Computed values

Crystal & Symmetry & Case & Functional & Remark & Result \\
\hline
otherwise H-passivated Si(001)-(2×1) surface & - & gain peak (mostly the Ge-H stretch of GeH bonded to Ge and two Si) in the infrared difference spectrum (after less before, reacting groups only, field normal to the surface, 20 cm-1 line width) of the step GeH4(g) → GeH3* + H* (at the two atoms of one dimer (bare Ge and bare Ge)), 2.4 nm² cell & r²SCAN+rVV10 & the product may have lower forms & harmonic vibrational frequency 2063 cm-1 \\
bare TiN(100) & - & reaction MoO2Br2 → MoO2Br* + Br* at a full inhibitor layer of acetylacetone (enol) (bound by Hacac → C5H7O2* + ½ H2; 3.4 per nm²), less one molecule per cell,, 1.78 nm² cell & r²SCAN+rVV10 & not checked against measurements & reaction energy to the adsorbed products, relative to the separated reactants -4.69 eV \\
am-InGaZnO$_4$ & - & Ga atom (with a share of the trapped electrons; neighbours O at 1.88, 1.90 and 1.92 Å; nearest metal Ga at 2.65 Å; 3.6 Å from the defect) at an O vacancy holding one H (charge -1; as H on metal; the missing O was bonded to 1 In and 2 Zn; nearest metals Zn at 1.9 Å, In at 2.2 Å, Zn at 2.4 Å, Ga at 3.0 Å and Zn at 3.5 Å) & DFT (r2SCAN) & not checked against measurements; a learned potential made the glass; metals trap two of the electrons, and in HSE06 such forms are almost never as stable as charge +1; without the cell's charged background, about 0.2 eV higher per unit of positive charge; with the core hole its sign may differ & initial-state ΔBE(Ga 1s) vs. the Ga mean in the defect-free film -0.15 eV; initial-state ΔBE(Ga 1s) vs. the same atom without the defect -0.16 eV \\
NH$_3$ on Ge(100)-(2×1) bearing an OH–H pair on every dimer in the same-side (non-alternating) arrangement along the row & - & coverage 0.78 per nm², intact & r²SCAN+rVV10 & not checked against measurements & adsorption energy E$_{ads}$ (negative = exothermic) -0.68 eV \\
the intermediate in the aqueous cleavage of the Si-H bond of SiH-H on an edge of a ten-atom cage cut from silicon and capped with H, as on a (100) face (a cluster model of silicon) by HF & - & 3 further explicit waters, etchant at 1 mol/L, associative path; at this point: adduct & ωB97M-V/SMD//B3LYP-D4 & - & Si–H(leaving group) Wiberg bond index 0.91; charge of the central Si in Knizia's intrinsic atomic orbital scheme 0.57 e; intrinsic atomic orbital (IAO) charge of the departing hydrogen -0.15 e; bond order (Wiberg) of the new Si–F linkage 0.29 \\
AlMe2Cl adsorbed on fluorinated β-Ga2O3(010), with 2.9 terminal F and 8.7 bridging F per nm² & - & coverage 0.73 per nm², intact & r²SCAN+rVV10 & the surface is metastable, as it has a lower form; at best metastable, as a reacted form is lower in r2SCAN+rVV10 & surface distortion energy 1.50 eV; distortion energy of the adsorbate, E$_{dist}$,ads 1.25 eV; interaction energy between the deformed adsorbate and the deformed surface -5.19 eV; adsorption energy contribution from nonlocal vdW correlation -0.42 eV \\
polar orthorhombic (Pca2_1) Hf$_{0.5}$Zr$_{0.5}$O$_2$, Y on 6.25% of cation sites, Ge on 3.12% of cation sites, compensating O vacancies on 1.56% of O sites & - & stress-free, one quasi-random Zr15Hf14Y2GeO63 cell, uniform polarization reversal through the tetragonal structure & DFT (PBEsol) & the same calculation in r2SCAN+rVV10 missed its lab check; real films switch at far lower fields & theoretical intrinsic coercivity from the steepest slope of the polarization-reversal path, forward 8.5 MV/cm; intrinsic coercive field from the maximum slope of the switching path, backward 6.4 MV/cm \\
free-standing (101) slab of polar orthorhombic (Pca21) Hf$_{0.5}$Zr$_{0.5}$O$_2$ with 8 cation layers & - & polar axis c, Hf and Zr in alternate planes, with 2 × (O replaced by 2 F) on each face per 37 Å² cell & r²SCAN+rVV10 & not checked against measurements; it may have no barrier to the lower form; only metastable & average bond length in cation layer 7 from the positive polar surface 2.148 Å; average bond length in cation layer 8 from the positive polar surface 2.023 Å \\
HfO$_2$(001) (monoclinic, clean surface) & - & surface Hf atom (bonded to 4 O, and to Cl of the adsorbate; 0.5 Å below the adsorbate-free surface's top heavy atom) beside reacted MoO2Cl2 (split into ClMoO2 (on Hf and O) and Cl (on Hf)), coverage 0.95 per nm² & r²SCAN on r²SCAN+rVV10 geometries & the surface is metastable, as it has a lower form; other products may be lower & initial-state Bader charge of Hf (no core hole) 2.56 e; q$_{Bader}$(Hf) with the core hole (hole charge included) 2.67 e \\
amorphous 1:2:1 indium-gallium-zinc oxide & - & Zn atom (bonded to 4 O; 3.53 Å from the defect) at an O vacancy (charge 0; the missing O was bonded to 3 Ga; nearest metals Ga at 1.5 Å, Ga at 1.7 Å, Ga at 2.6 Å, Ga at 3.4 Å and Zn at 3.4 Å) & DFT (r2SCAN) & such values missed their lab check; a learned potential made the glass & ⁶⁷Zn C_Q -21.3 MHz; EFG asymmetry parameter η 0.40 \\
Pca2₁ HfO$_2$ with Al on 6.25% and Ta on 6.25% of the cation sites & - & stress-free, one quasi-random Hf28Al2Ta2O64 cell, uniform polarization reversal with oxygen crossing the cation planes, through Pbcm & DFT (r2SCAN) & the same calculation in r2SCAN+rVV10 missed its lab check; real films switch at far lower fields & theoretical intrinsic coercivity from the steepest slope of the polarization-reversal path, forward 17.3 MV/cm; intrinsic coercive field from the maximum slope of the switching path, backward 17.7 MV/cm \\
tetragonal (P42/nmc) phase of ZrO$_2$ doped with Sr on 3.12% of cation sites, with 1.56% of the O sites vacant for charge compensation & - & clamped to the polar phase's (111) plane at -2% biaxial strain, in its own lowest orientation, one quasi-random Zr31SrO63 cell & DFT (r2SCAN) & not checked against measurements; the tetragonal cell is distorted, and is tetragonal only on average & calculated electronic band gap (counting any defect levels) 4.52 eV \\
In + S dissociation channel of the isolated InS molecule & - & - & CCSD(T)//ωB97X-D3(BJ) & not checked against measurements & dissociation energy at 0 K 2.99 eV \\
gas-phase dissociative ionization e⁻ + RuCpH(CO) → RuCp(CO)⁺ + H + 2 e⁻ & - & - & r²SCAN-D4//ωB97X-D3(BJ) & not checked against measurements & thermodynamic threshold energy at 0 K 9.57 eV \\
gaseous FeOBr & - & name: bromooxoiron & ωB97X-D3(BJ) & - & E$_{ZPE}$ 0.085 eV \\
sulfur–rhenium neutral-atom pair in isolation & - & lowest electronic state found, relative to the separate atoms & scalar-relativistic PBE0 & not checked against measurements & pair interaction energy at an interatomic distance of 0.25 Å 11043.6 eV; pair interaction energy at an interatomic distance of 0.3 Å 7037.9 eV; pair interaction energy at an interatomic distance of 0.35 Å 4709.7 eV; pair interaction energy at an interatomic distance of 0.4 Å 3264.0 eV; pair interaction energy at an interatomic distance of 0.45 Å 2304.1 eV; pair interaction energy at an interatomic distance of 0.5 Å 1654.5 eV \\
gas-phase reaction SiH2Br2 + HF → SiHFBr2 + H2 & - & - & ωB97M(2)//PBE0-D3(BJ) & - & enthalpy change of the reaction at 298 K -124.5 kJ mol⁻¹ \\
gas-phase reaction Al(CH2CHCH2)Cl2 → Al(CH2CHCH)Cl + HCl & - & - & transition-state theory on PBE0-D3(BJ) with Lindemann falloff & the same calculation in ωB97M-V missed its lab check on main-group rates; the saddle lies below the separated products & log₁₀ of the unimolecular rate constant k$_{uni}$ (s⁻¹) at 300 °C in 100 Pa of N$_2$ -7.0 \\
ZrO$_2$ with the monoclinic P21/c structure, Al acceptors on 6.25% of the cation sublattice, O-site vacancies (1.56%) providing charge compensation & - & stress-free, one quasi-random Zr30Al2O63 cell & DFT (PBEsol) & not checked against measurements & mean high-frequency relative permittivity 5.16 \\
HF-adsorbed fluorinated rutile TiO$_2$(110) (rearranged, terminal + bridging F, 1.7 HF/nm²) & - & 1.15 nm² cell & r²SCAN+rVV10 & a rebuilt layer, which a real surface needn't reach; from a provisional projection; sensitive to the slab's thickness & avg. ICOHP (O–Ti back bonds, intact), before modification, surface O binding 1 added H -4.62 eV; final-state average ICOHP of the unbroken back bonds to Ti of surface O atoms having 1 added H neighbours -2.54 eV \\
MgO & Fm-3m & Na on Mg's site next to interstitial H, in its lowest form at each charge & DFT (r2SCAN) & not checked against measurements & defect relaxation volume for q = 0 8.0 Å^3; min. slope of formation energy vs. (001) biaxial tensile strain across orientational variants of the defect, charge 0 -125 meV/%; (dE_f/dε_∥)_max over orientations, (001) biaxial strain, tension positive, q = 0 -111 meV/%; strain derivative of the defect formation energy for uniaxial stress along [110] (tensile strain positive), charge state 0, minimum over defect orientations -73 meV/%; strain derivative of the defect formation energy for uniaxial stress along [110] (tensile strain positive), charge state 0, maximum over defect orientations -33 meV/% \\
a-WO$_3$ with 4.1 OH/nm² (W native oxide model) & - & reaction Ru(C6H6)(chd) → C12H13Ru* + H* (by C-H scission; Ru(C6H6)(chd) = (benzene)(1,3-cyclohexadiene)ruthenium), 1.46 nm² cell, gas at 10 Pa & transition-state theory on r²SCAN+rVV10 & this method missed its lab check on sticking probabilities; a lower path may exist; one patch of a glass that a learned potential made; the product can fall back, so it assumes a further step that takes 1 s; with estimated vibrations & log10 of the net rate per site in s⁻¹ at 150 °C, for this reaction in the absence of competing ones -16.6; log10 of the net rate per site in s⁻¹ at 250 °C, for this reaction in the absence of competing ones -16.4; log10 of the net rate per site in s⁻¹ at 350 °C, for this reaction in the absence of competing ones -16.2; log10 of the net rate per site in s⁻¹ at 450 °C, for this reaction in the absence of competing ones -16.1 \\
polar orthorhombic (Pca21) HfO2 with uncompensated vacancies on 1.56% of the O sites & - & (111) film at 0% biaxial strain, Hf32O63 cell & r²SCAN+rVV10 & not checked against measurements & tr(ε^S)/3 (static, relative) 21.0; film k value (static, out-of-plane, fixed strain) 21.1; mean high-frequency relative permittivity 4.90; static relative permittivity ε$_r$ along the long axis a at constant strain 18.8; low-frequency dielectric constant along [010], clamped cell 22.8; static dielectric constant along the polar c axis at fixed strain 21.4 \\
1,2,4-triazole adsorbed on Si0.5Ge0.5(100)-(2×1), with one H on each dimer atom & - & coverage 0.82 per nm², intact & RPBE-D3//r²SCAN+rVV10 & not checked against measurements; one random arrangement of the alloy & adsorption energy E$_{ads}$ (negative = exothermic) -0.26 eV \\
wz-AlN:Mg,Hf with 16.7% Mg and 16.7% Hf as percentages of all cation sites & - & (0001) film at +2% biaxial strain, one quasi-random Al32Mg8Hf8N48 cell, single domain & DFT-LDA & the same calculation in r2SCAN+rVV10 missed its lab check & clamped-film piezoelectric coefficient d$_{33}$,f along the film normal 21.44 pm/V \\
MoCl$_5$(ads) on clean Ru(0001) & - & coverage 0.99 per nm², intact & r²SCAN+rVV10 & this method missed its lab check & adsorption energy E$_{ads}$ (negative = exothermic) -5.96 eV \\
gas-phase dissociative ionization e⁻ + SiMe2F(NHSiMe3) → SiMeF(NHSiMe3) + CH3⁺ + 2 e⁻ & - & - & ωB97M-V//ωB97X-D3(BJ) & not checked against measurements & thermodynamic threshold energy at 0 K 13.89 eV \\
tetragonal HfSiO$_4$ & I4$_1$/amd & V$_{\mathrm{Si}}$ center, charge -1, spin 1/2, about C1 symmetry, nucleus: Si with 4 O at 1.63 Å, 2.91 Å from the atom with the most spin & r²SCAN on HSE06 geometries & the isotropic part lacks core polarization & ²⁹Si isotropic hyperfine coupling constant -0.14 MHz; anisotropic ²⁹Si hyperfine constant b (A∥ = a + 2b) -0.49 MHz \\
amorphous SiO$_2$ with a surface OH density of 4.1 nm⁻² & - & surface Si atom (bonded to 3 O, and to Si of the adsorbate; 3.4 Å below the adsorbate-free surface's top heavy atom) beside reacted SiH2 (inserted into a surface Si-O bond), coverage 0.69 per nm² & r²SCAN ΔSCF on r²SCAN+rVV10 geometries & its lab check passed, but had no case like this; one small patch, and a learned potential made the glass; the surface is metastable, as it has a lower form; other products may be lower & binding energy E$_b$ of the silicon 2p3/2 level with respect to the vacuum level of the surface without adsorbates (calibrated to one measured line) 108.03 eV; Si 2p3/2 relative binding energy (substrate line set to zero) -0.83 eV; Si 2p3/2 core-level shift excluding final-state screening, relative to the same line of the substrate -0.45 eV; ΔBE_final(Si 2p3/2) vs. substrate peak -0.38 eV \\
aqueous cleavage of the Si-O bond of Si(OH)3-OC2H5 (a cluster model of deposited SiO2) by F⁻ & - & 3 further explicit waters, etchant at 1 mol/L, associative path & ωB97M-V/C-PCM//B3LYP-D4 & this method missed its lab check & Gibbs free energy barrier at 25 °C (largest rise from the reactants or any preceding minimum) 66.4 kJ mol⁻¹; log10 k (Eyring, per bond, k in s⁻¹, 25 °C, 1 M etchant) 1.2 \\
Cl substituting for Si at the coincidence interface of B20 CoSi(001) with Ta-terminated WC-type TaN(0001) & - & one solute atom per 1.54 nm², matched at 8:21 surface cells, rotated by 0°, TaN strained by -0.5% and -1.5% & DFT (r2SCAN) & this method missed its lab check; an idealized interface, with no sites tried inside the TaN; the host has moments that may be an artifact; the interface was relaxed in a higher electronic state; the conductor would break within itself first & Rice-Wang change in work of separation per solute atom, solute on the CoSi fracture surface (negative if embrittling) -3.16 eV; change in Griffith work of interfacial separation due to the solute, per unit area, solute on the CoSi free surface after cleavage -0.33 J/m2 \\
polar orthorhombic (Pca21) HfO2 with In on 6.25% of the cation sites and compensating vacancies on 1.56% of the O sites & - & (001) film at 0% biaxial strain, one quasi-random Hf30In2O63 cell & DFT (r2SCAN) & not checked against measurements & tr(ε^S)/3 (static, relative) 21.2; film k value (static, out-of-plane, fixed strain) 22.2; mean high-frequency relative permittivity 4.67; static relative permittivity ε$_r$ along the long axis a at constant strain 18.8; low-frequency dielectric constant along [010], clamped cell 22.8; static dielectric constant along the polar c axis at fixed strain 22.2 \\